## amorphous indium gallium zinc oxide with an atomic ratio of In:Ga:Zn = 1:1:2, O atom (bonded to 1 In and 3 Zn at 1.91 to 2.19 Å), no defects, quench #8
r2SCAN results
remark: such values missed their lab check; a learned potential made the glass
¹⁷O NMR quadrupolar coupling parameter C_Q: 1.18 MHz
quadrupolar asymmetry parameter ηQ: 0.19

## rutile titania (space group P42/mnm, #136), Ru substitutional on Ti (Ru_Ti), charge 0, spin 1, about D2h symmetry, nucleus: Ti with 6 O at 1.91 to 1.99 Å, 3.59 Å from the atom with the most spin, mean of 4 alike
r2SCAN on HSE06 geometries results
remark: not checked against measurements
e²qQ/h of ⁴⁷Ti: -17.6 MHz

## Cu at the coincidence interface of Ir(111) with two sheets of graphene, most stable site, one solute atom per 0.83 nm², matched at 13:16 surface cells, rotated by 13.9°, graphene strained by -0.5% and -0.5%
r2SCAN+rVV10 results
remark: an idealized interface, with no sites tried inside the graphene
distance between the copper solute and its closest iridium neighbor: 2.72 Å
distance between the copper solute and its closest carbon neighbor: 3.52 Å
Bader charge of solute Cu: 0.32 e
atomic magnetic moment of the Cu solute, Hirshfeld partitioning: 0.00 μ_B
Voronoi volume of the Cu solute: 17.7 Å3

## NiSi2, (375) surface, fluorite structure, unreconstructed, terrace ending in a whole Si-Ni-Si layer, vicinal to (111), third lowest-energy edge termination in PBEsol at midway chemical potentials, whose least coordinated atom is Ni with 4 neighbours, with 1 fewer Si atom per period than the crystal and its terraces would have
PBEsol results
remark: not checked against measurements
surface energy (chemical potentials midway between the pure elements' limits): 1.50 J/m^2

## CH2CH2I adsorbed on CO-precovered Mo(110) with 10.7 CO per nm², periodic surface cell of 1.12 square nanometres
rev-vdW-DF2 results
net Bader charge of the adsorbate: -0.10 e
adsorption-induced work function change: -0.51 eV
wavenumber of the stiffest harmonic adsorbate mode: 3092 cm-1

## rutile germanium oxide, F substitutional on O neighboring a N substitutional on O (F_O–N_O), charge 0, C2v symmetry, atom: the defect's F, with 3 Ge as neighbours
r2SCAN results
largest eigenvalue of the on-site force-constant matrix (all other atoms held fixed): 14.5 eV/Å²
middle eigenvalue of the on-site force-constant matrix with all other atoms held fixed: 7.06 eV/Å²
on-site IFC (softest axis, other atoms fixed): 4.70 eV/Å²

## amorphous In-Ga-Zn oxide (In:Ga:Zn = 3:2:1), O atom (neighbours Zn at 1.99 Å (which has 4 O), In at 2.07 Å (6 O), In at 2.11 Å (6 O), In at 2.61 Å (5 O); 2.44 Å from the defect) at interstitial H (charge -1; as H on metal; nearest metals In at 1.8 Å, In at 1.9 Å, Zn at 3.0 Å, In at 3.2 Å and Ga at 3.2 Å)
r2SCAN results
remark: such values missed their lab check; a learned potential made the glass; usually not the lowest form at this charge; includes a lasting rearrangement of the glass
¹⁷O NMR quadrupolar coupling parameter C_Q: -3.58 MHz
quadrupolar asymmetry parameter ηQ: 0.79

## rearranged form of fluorinated α-Al2O3(1-102), with terminal F and bridging F, after adsorbing 3.3 HF per nm², in-plane supercell area: 1.22 nm2
r2SCAN+rVV10 results
remark: a rebuilt layer, which a real surface needn't reach
average Bader atomic charge before the modification, for lifted surface O bonded to 1 of the added H: -1.71 e
average Bader atomic charge after the modification, for lifted surface O bonded to 1 of the added H: -1.53 e
average length on the unmodified surface of the back bonds to Al that stay intact, for surface O later lifted and bonded to 1 added H: 1.823 Å
average post-modification O–Al bond distance over the unbroken backbonds of lifted surface O coordinated to 1 added H: 1.799 Å

## Si(111) with one H bonded to every outermost Si atom, etch step (*Si)SiBr3 + Br(g) → *Si• + SiBr4(g) (Br• breaking the last Si-Si back bond; once the site has reacted with 2 HBr), in-plane supercell area: 1.15 nm2
r2SCAN+rVV10 results
Si-Br separation at the saddle point (bond formed in the reaction): 2.92 Å
Si···Si separation in the transition state, a bond that is broken: 2.57 Å
lower bound on the imaginary frequency of the first-order saddle point: 220 cm-1

## amorphous indium gallium zinc oxide with an atomic ratio of In:Ga:Zn = 5:1:3, O atom (bonded to 2 In and 2 Zn at 2.02 to 2.26 Å), no defects, quench #6
r2SCAN results
remark: such values missed their lab check; a learned potential made the glass
¹⁷O NMR quadrupolar coupling parameter C_Q: 4.09 MHz
quadrupolar asymmetry parameter ηQ: 0.32

## zinc-blende GaSb (space group F-43m), interstitial H next to interstitial H, charge 0, C1 but nearly Cs symmetry, atom: the other of the defect's two H, with 1 H as neighbours
r2SCAN results
largest eigenvalue of the on-site force-constant matrix (all other atoms held fixed): 32.1 eV/Å²
middle eigenvalue of the on-site force-constant matrix with all other atoms held fixed: 0.79 eV/Å²
on-site IFC (softest axis, other atoms fixed): 0.58 eV/Å²
EZP(H) − EZP(D) in the harmonic approximation: 52 meV

## reaction of Sn(CH3)F3 with HF to form SnF4 and CH4 in the gas phase
CCSD(T)//ωB97X-D3(BJ) results
reaction enthalpy ΔHr (298 K): -15.2 kJ mol⁻¹